Computed values

| Formula | Case | Functional | Remark | Result |
|---|---|---|---|---|
| substitutional Sn at a top-layer Si site of the Si-terminated CoSi₂(111) surface | - | rev-vdW-DF2 | - | Sn z-coordinate relative to the top atoms of the clean slab (positive towards vacuum) 0.64 Å; shift of Sn from its lattice site 0.64 Å; Sn–Co nearest-neighbour distance 2.57 Å; Sn–Si nearest-neighbour distance 3.02 Å; AIM atomic charge q_Sn 0.43 e; largest atomic displacement in the host lattice 0.04 Å |
| Al-terminated Al₃Ti(110) slab with Sn substituted at one Al site 4.0 Å below the surface | - | rev-vdW-DF2 | - | Sn z-coordinate relative to the top atoms of the clean slab (positive towards vacuum) -3.92 Å; shift of Sn from its lattice site 0.04 Å; Sn–Ti nearest-neighbour distance 2.74 Å; Sn–Al nearest-neighbour distance 2.92 Å; AIM atomic charge q_Sn -0.99 e; largest atomic displacement in the host lattice 0.09 Å |
| Sn substituting for one Pt atom at a depth of 1.0 Å in Si-terminated PtSi(011) | indexed with b < a < c, Sn off-site after relaxation | rev-vdW-DF2 | - | Sn z-coordinate relative to the top atoms of the clean slab (positive towards vacuum) 0.69 Å; shift of Sn from its lattice site 1.92 Å; Sn–Pt nearest-neighbour distance 2.85 Å; Sn–Si nearest-neighbour distance 2.98 Å; AIM atomic charge q_Sn 0.54 e; largest atomic displacement in the host lattice 0.47 Å |
| single substitutional Sn impurity in the surface plane of Rh(111) | - | rev-vdW-DF2 | - | Sn z-coordinate relative to the top atoms of the clean slab (positive towards vacuum) 0.41 Å; shift of Sn from its lattice site 0.41 Å; Sn–Rh nearest-neighbour distance 2.76 Å; AIM atomic charge q_Sn 0.60 e; largest atomic displacement in the host lattice 0.04 Å |
| Sn substituting for one Ni atom at a depth of 0.2 Å in Al/Ni-terminated NiAl(110) | optimized geometry has Sn off its nominal site | rev-vdW-DF2 | - | Sn z-coordinate relative to the top atoms of the clean slab (positive towards vacuum) 1.25 Å; shift of Sn from its lattice site 1.45 Å; Sn–Al nearest-neighbour distance 2.87 Å; Sn–Ni nearest-neighbour distance 3.15 Å; AIM atomic charge q_Sn -0.36 e; largest atomic displacement in the host lattice 0.11 Å |
| Si-terminated NbSi₂(101̄2) slab with Sn substituted at one Si site 0.4 Å below the surface | - | rev-vdW-DF2 | - | Sn z-coordinate relative to the top atoms of the clean slab (positive towards vacuum) 0.13 Å; shift of Sn from its lattice site 0.52 Å; Sn–Si nearest-neighbour distance 2.81 Å; Sn–Nb nearest-neighbour distance 2.91 Å; AIM atomic charge q_Sn -0.05 e; largest atomic displacement in the host lattice 0.06 Å |
| substitutional Sn at a top-layer Si site of the Si-terminated Mo₃Si(110) surface | - | rev-vdW-DF2 | - | Sn z-coordinate relative to the top atoms of the clean slab (positive towards vacuum) 0.45 Å; shift of Sn from its lattice site 0.46 Å; Sn–Mo nearest-neighbour distance 2.83 Å; AIM atomic charge q_Sn -0.17 e; largest atomic displacement in the host lattice 0.08 Å |
| Sn-substituted CoAl(110) (one Al replaced in the terminating Al/Co plane) | - | rev-vdW-DF2 | run without spin, though it may be magnetic | Sn z-coordinate relative to the top atoms of the clean slab (positive towards vacuum) 0.45 Å; shift of Sn from its lattice site 0.45 Å; Sn–Co nearest-neighbour distance 2.56 Å; Sn–Al nearest-neighbour distance 2.90 Å; AIM atomic charge q_Sn 0.14 e; largest atomic displacement in the host lattice 0.04 Å |
| Sn substituting for one Ta atom at a depth of 0.8 Å in Si-terminated TaSi₂(101̄2) | optimized geometry has Sn off its nominal site | rev-vdW-DF2 | - | Sn z-coordinate relative to the top atoms of the clean slab (positive towards vacuum) 0.40 Å; shift of Sn from its lattice site 1.36 Å; Sn–Si nearest-neighbour distance 2.93 Å; Sn–Ta nearest-neighbour distance 3.14 Å; AIM atomic charge q_Sn 0.34 e; largest atomic displacement in the host lattice 1.13 Å |
| Sn substituting for one Ni atom 2.0 Å beneath the (111) surface of ferromagnetic Ni | - | rev-vdW-DF2 | - | Sn z-coordinate relative to the top atoms of the clean slab (positive towards vacuum) -1.90 Å; shift of Sn from its lattice site 0.09 Å; Sn–Ni nearest-neighbour distance 2.52 Å; AIM atomic charge q_Sn 0.64 e; change in the slab's magnetic moment -3.0 μB; largest atomic displacement in the host lattice 0.19 Å |
| one tin atom incorporated on the cobalt sublattice of CoSi at 3.0 Å below the Co/Si-terminated (100) face | - | rev-vdW-DF2 | metastable, as a structure with a displaced host atom lies over 1 eV lower | Sn z-coordinate relative to the top atoms of the clean slab (positive towards vacuum) -2.78 Å; shift of Sn from its lattice site 0.29 Å; Sn–Co nearest-neighbour distance 2.53 Å; Sn–Si nearest-neighbour distance 2.60 Å; AIM atomic charge q_Sn 0.46 e; largest atomic displacement in the host lattice 0.63 Å |
| Sn substituting for one Si atom at a depth of 0.3 Å in Ni/Si-terminated NiSi(111) | c > a > b cell setting | rev-vdW-DF2 | - | Sn z-coordinate relative to the top atoms of the clean slab (positive towards vacuum) 0.25 Å; shift of Sn from its lattice site 0.57 Å; Sn–Ni nearest-neighbour distance 2.51 Å; Sn–Si nearest-neighbour distance 2.72 Å; AIM atomic charge q_Sn 0.38 e; largest atomic displacement in the host lattice 0.17 Å |